* 4H-SiC, Ni at the Si position (Ni_Si), 4H polytype, charge +1, spin 1/2, on the hexagonal site of Si, about Cs symmetry, nucleus: C with 3 Si at 1.87 to 1.88 Å and 1 Ni at 1.94 Å, 1.94 Å from the atom with the most spin: r2SCAN on HSE06 geometries (remark: in a test radical the isotropic part was over 25% off the all-electron value) isotropic ¹³C hyperfine coupling a 72.8 MHz, axial ¹³C hyperfine coupling b (A∥ = a + 2b) 24.9 MHz
* C (Fd3̄m), substitutional Cu (Cu_C), charge 0, spin 3/2, about Td symmetry, nucleus: C with 4 C at 1.53 to 1.54 Å, 5.05 Å from the atom with the most spin, mean of 12 alike: r2SCAN on HSE06 geometries (remark: in a test radical the isotropic part was over 25% off the all-electron value) isotropic ¹³C hyperfine coupling a 1.72 MHz, axial ¹³C hyperfine coupling b (A∥ = a + 2b) 0.46 MHz